Simulation summary

monoclinic ZnRhMg in No. 6 | vdW-DF2 | formation energy from the elements: -0.44 eV/atom
monoclinic AuAgCu₂ in No. 10 | DFT-r2SCAN | formation energy from the elements: 0.07 eV/atom
rhombohedral MgHg₄S₅ in No. 166 | MACE-MPA-0 (machine-learned potential) | formation energy from the elements: -0.23 eV/atom
tetragonal GaIn₂Sb₃ in No. 119 | DFT (LDA) | formation energy from the elements: -0.09 eV/atom
monoclinic Zn₂Be₂TeS₃ in No. 8 | r2SCAN+D4 | formation energy from the elements: -0.94 eV/atom
cubic ZnAg₂Hf in No. 225 | DFT-r2SCAN | formation energy from the elements: -0.01 eV/atom
orthorhombic Mn₅As in No. 65 | DFT-r2SCAN (remark: doubtful: it relaxed to a cell whose proportions differ from the given one's by over 8%) | formation energy from the elements: 0.01 eV/atom
La4Pt2Cu5Ag in Fmm2 | DFT-PBEsol | formation energy from the elements: -0.43 eV/atom